First-principles data

formula  system  method  remark  shortest bond length Mg-O [Å]  longest bond length Mg-O [Å]  bond length Mg-Cl (to the adsorbate) [Å]
clean (100)-oriented MgO surface  surface Mg atom (bonded to 5 O, and to Cl of the adsorbate; 0.1 Å above the adsorbate-free surface's top heavy atom; one of 3 alike) beside intact adsorbed SiHCl3, coverage = 0.71/nm2  r²SCAN+rVV10  a bond of the surface opens  2.01  2.30  2.49